Computed values

1. Bi₂Ge₃Te₆ (space group R3m), neutral Ge vacancy (VGe): r²SCAN+rVV10 change in net spin moment caused by a single vacancy 0.00 Bohr magnetons